Compound, Symmetry, Case, Functional, Surface energy per unit area [J m-2]
Ge2N2Sr3, "P21/m, monoclinic", (100) facet, r²SCAN+rVV10, 0.99